{"formula": "amorphous Hf55Al45 oxynitride with 50% N", "xc": "r²SCAN+rVV10", "remark": "a learned potential made the glass; this method failed its lab check; its conductivities tend to be low", "harmonic (Allen-Feldman) thermal conductivity at 100 K [W/mK]": 0.346, "harmonic (Allen-Feldman) thermal conductivity at 150 K [W/mK]": 0.497, "harmonic (Allen-Feldman) thermal conductivity at 200 K [W/mK]": 0.622, "harmonic (Allen-Feldman) thermal conductivity at 250 K [W/mK]": 0.718, "harmonic (Allen-Feldman) thermal conductivity at 400 K [W/mK]": 0.885, "harmonic (Allen-Feldman) thermal conductivity at 500 K [W/mK]": 0.941}
{"formula": "In19Te81 glass (at.%)", "xc": "r²SCAN+rVV10", "remark": "a learned potential made the glass", "harmonic cV at 100 K [kJ/(kg K)]": 0.169, "harmonic cV at 150 K [kJ/(kg K)]": 0.184, "harmonic cV at 200 K [kJ/(kg K)]": 0.190, "harmonic cV at 250 K [kJ/(kg K)]": 0.194, "harmonic cV at 300 K [kJ/(kg K)]": 0.195, "harmonic cV at 400 K [kJ/(kg K)]": 0.197}
{"formula": "Ge6Sb24Se70 glass (at.%)", "xc": "r²SCAN+rVV10", "remark": "a learned potential made the glass", "ρ [g/cm³]": 4.828, "elastic modulus [GPa]": 17.631, "CN_avg": 2.450, "bond length averaged over all bonds [angstrom]": 2.543, "per-atom formation energy [eV per atom]": -0.125}
{"formula": "Hf0.87Zr0.13O1.83N0.12 glass", "xc": "r²SCAN+rVV10", "remark": "a learned potential made the glass", "electronic dielectric constant εel": 4.57, "static dielectric constant": 21.5}
{"formula": "amorphous Fe67B26P7", "xc": "r²SCAN", "remark": "a learned potential made the glass", "harmonic cV at 100 K [kJ/(kg K)]": 0.230, "harmonic cV at 150 K [kJ/(kg K)]": 0.339, "harmonic cV at 200 K [kJ/(kg K)]": 0.409, "harmonic cV at 250 K [kJ/(kg K)]": 0.456, "harmonic cV at 300 K [kJ/(kg K)]": 0.487, "harmonic cV at 400 K [kJ/(kg K)]": 0.525}
{"formula": "amorphous La2O3", "case": "Sr on La's site", "xc": "HSE", "remark": "this method missed its lab check; a learned potential made the glass", "standard deviation of the vertical 0 → -1 trap level above the valence band edge, taken over sites [eV]": 0.17}
{"formula": "amorphous Hf60Al16Zr16Ba8 oxide", "xc": "r²SCAN+rVV10", "remark": "a learned potential made the glass", "Cahill–Pohl κ_min at 300 K [W/mK]": 0.91, "Cahill–Pohl κ_min in the high-temperature limit [W/mK]": 1.0, "longitudinal acoustic (LA) sound velocity vLA [km/s]": 4.92, "transverse sound speed cT [km/s]": 2.56}
{"formula": "Ta2O5–Nb2O5 glass (86 mol% Ta2O5, 14 mol% Nb2O5)", "xc": "r²SCAN+rVV10", "remark": "a learned potential made the glass", "harmonic cV at 100 K [kJ/(kg K)]": 0.134, "harmonic cV at 150 K [kJ/(kg K)]": 0.197, "harmonic cV at 200 K [kJ/(kg K)]": 0.245, "harmonic cV at 250 K [kJ/(kg K)]": 0.282, "harmonic cV at 300 K [kJ/(kg K)]": 0.309, "harmonic cV at 400 K [kJ/(kg K)]": 0.346}
{"formula": "C44H20Si36 glass (ρ = 2.317 g/cm³)", "xc": "r²SCAN+rVV10", "remark": "a learned potential made the glass", "Cahill–Pohl κ_min at 300 K [W/mK]": 1.6, "Cahill–Pohl κ_min in the high-temperature limit [W/mK]": 2.3, "longitudinal acoustic (LA) sound velocity vLA [km/s]": 9.29, "transverse sound speed cT [km/s]": 5.88}
{"formula": "B53Si47 glass (ρ = 2.061 g/cm³)", "xc": "r²SCAN+rVV10", "remark": "a learned potential made the glass", "elastic modulus [GPa]": 134.099, "CN_avg": 4.873, "bond length averaged over all bonds [angstrom]": 2.029, "per-atom formation energy [eV per atom]": 0.322, "pressure (−Tr(σ)/3) [GPa]": -4.768}
{"formula": "Si0.78Zr0.22O1.43N0.38 glass", "xc": "r²SCAN+rVV10", "remark": "a learned potential made the glass", "mean Born effective charge (BEC) on nitrogen atoms [e]": -2.26, "mean Born effective charge (BEC) on oxygen atoms [e]": -1.92, "mean Born effective charge (BEC) on silicon atoms [e]": 3.34, "mean Born effective charge (BEC) on zirconium atoms [e]": 4.48}
{"formula": "Ge35As17Se48 glass (at.%)", "xc": "r²SCAN+rVV10", "remark": "a learned potential made the glass; this method failed its lab check; its conductivities tend to be low", "harmonic (Allen-Feldman) thermal conductivity at 600 K [W/mK]": 0.184}